When a C atom (in CH2O; bonded to 2 H and O, and to O of the surface) of reacted HCHO (turned into CH3O2 (with OH from the slab, on Hf)) on amorphous HfO2 with 6.7 OH per nm² (coverage 0.84 per nm²) is calculated with r2SCAN on r2SCAN+rVV10 geometries (remark: one small patch, and a learned potential made the glass; other products may be lower), the Bader charge on C in the ground state is 1.05 e, the Q_Bader of C (final state, incl. core-hole charge) is -0.03 e and the Bader electron gain ΔN of the adsorbate in response to core ionization (overestimates the transferred charge) is 0.71.

We ran r2SCAN on r2SCAN+rVV10 geometries on a C atom (in C4H12N, which has no bond to the surface; bonded to 3 H and C; one of 3 alike) of reacted tBuNH2 (turned into C4H12N (with H from the slab, with no bond to the surface)) on am-SiO2 with a surface OH concentration of 4.1 per nm² (coverage 0.69 per nm²) (remark: one small patch, and a learned potential made the glass; the surface is metastable, as it has a lower form; other products may be lower) and found that its Bader charge on C in the ground state is -0.01 e, its Q_Bader of C (final state, incl. core-hole charge) is -1.10 e, its Bader electron gain ΔN of the adsorbate in response to core ionization (overestimates the transferred charge) is 0.06 and its initial-state ΔBE(C 1s) range across like atoms (max − min) is 0.38 eV.

We ran r2SCAN on r2SCAN+rVV10 geometries on a C atom (in C6H7; bonded to 3 C, and to Ru of the surface) of reacted Pt(MeCp)Me3 (split into C2H6Pt (on Ru), C6H7 (on Ru) and CH3 (on Ru)) on bare Ru(0001) (coverage 0.99 per nm²) (remark: other products may be lower) and found that its Bader charge on C in the ground state is -0.10 e, its Q_Bader of C (final state, incl. core-hole charge) is -1.16 e and its Bader electron gain ΔN of the adsorbate in response to core ionization (overestimates the transferred charge) is 0.89.

When a C atom (in C4H10Ga; bonded to 3 H and C; one of 2 alike) of reacted GaEt3 (split into C4H10Ga (on O) and C2H5 (on Mo)) on O(2×1)/Mo(110) with threefold-hollow adsorption at θ_O = 0.5 (coverage 0.89 per nm²) is calculated with r2SCAN on r2SCAN+rVV10 geometries (remark: other products may be lower), the Bader charge on C in the ground state is 0.08 e.